formula & case & functional & remark & log10(P in mol/m/s/Pa) for the given cell, dilute-gas regime, 25 °C & log10(P in mol/m/s/Pa) for the given cell, dilute-gas regime, 200 °C & log10(P in mol/m/s/Pa) for the given cell, dilute-gas regime, 400 °C & log10(P in mol/m/s/Pa) for the given cell, dilute-gas regime, 900 °C \\
\hline
amorphous SiO_x network with stoichiometry x = 1.5 (represented by Si44O66) & one N2 molecule, at one cell's bottleneck, in a ring of 8 Si and 6 O atoms, centred 2.07 Å from the nearest atom of the undisturbed glass, closest contact N to O 2.44 Å & transition-state theory on r²SCAN+rVV10 & not checked against measurements; the glass is a bond-switching model; the top is approximate, as no saddle converged; uncertain by an order of magnitude or more; a real film may be far more permeable & -39.2 & -30.4 & -25.9 & -21.3 \\